First-principles data

Crystal; Symmetry; System; Method; Bulk resistivity at room temperature [micro-ohm cm]
TaRh2Ga; P4/mmm; on the lattice of VRh2Ga; DFT (PBEsol); 8